| compound | system | method | remark | result |
|---|---|---|---|---|
| dissociation step *Ru(C2H5)(CO)2 → *Ru(CO)2 + *C2H5 on the (10-15) facet of Ru | - | harmonic transition-state theory on optB88-vdW//rev-vdW-DF2 | the same calculation in rev-vdW-DF2 missed its lab check on barriers | log10 of the forward rate constant in s⁻¹ (200 °C) 11.9; log10 of the forward rate constant in s⁻¹ (300 °C) 12.3; log10 of the forward rate constant in s⁻¹ (400 °C) 12.5; log10 of the backward rate constant in s⁻¹ (300 °C, per site at unit coverages) 11.1 |
| O-site F in amorphous In-Ga mixed oxide ([In]:[Ga] = 1:2) | O site originally coordinated by Ga (1.83 Å) and two In (2.06, 2.15 Å), EF at the CBM, referenced to ½F2 and ½O2 | HISS | a learned potential made the glass; not checked against measurements; one site in one model | formation energy (charge +1) 0.48 eV; formation energy (charge -1) -0.27 eV |